First-principles data

Compound  Functional  Result
trigonal GeO2(10-11)/t-HfO2(100) stack  r²SCAN+rVV10 with HSE06 band edges  valence offset (film less substrate) -0.90 eV; conduction offset (film less substrate) -1.77 eV
In(101)/CoSi2(111)  r²SCAN+rVV10  work of separation 1.83 J/m²; work of adhesion (at most twice the metal's surface energy) 1.03 J/m²; contact angle 0 degrees; spacing 2.34 Å